DFT results

AlB2-type YSi2 (10-10)/orthorhombic MgB7 (010) interface by r2SCAN+rVV10 (remark: this method failed a lab check: work of separation) -> work of separation 2.07 J/m²
rhombohedral Sb (0001)/rhombohedral Bi2Se3 (0001) interface by r2SCAN+rVV10 (remark: this method failed a lab check: work of separation) -> work of separation 0.39 J/m²
Pnma Ru4Si3(001) on P63/mmc Hf(10-10) by r2SCAN+rVV10 -> work of separation 4.41 J/m², shortest distance across 2.63 Å, contact potential 0.69 eV
Mo (110)–polar orthorhombic hafnia-type HfO2 (100) interface by r2SCAN+rVV10 (remark: this method failed a lab check: a work of adhesion's change between two substrates) -> work of separation 2.14 J/m², work of adhesion (at most twice the metal's surface energy) 2.14 J/m², contact angle 112 degrees
tetragonal Ta2Ni (110)/tetragonal TeO2 (101) interface by r2SCAN+rVV10 (remark: this method failed a lab check: work of separation) -> work of separation 4.90 J/m²
Fd-3m MgAl2O4(110) on Pnma LaLuO3(100) by r2SCAN+rVV10 -> work of separation 2.80 J/m², shortest distance across 1.79 Å, interface dipole 0.85 eV
tetragonal Si3Ge (210) [diamond structure (310)]/tetragonal CdGeAs2 (110) interface by r2SCAN+rVV10 -> work of separation 1.77 J/m², shortest distance across 2.34 Å, interface dipole 0.24 eV
trigonal Ti3O (0001)/trigonal La2O2S (0001) interface by r2SCAN+rVV10 (remark: this method failed a lab check: work of separation) -> work of separation 2.20 J/m²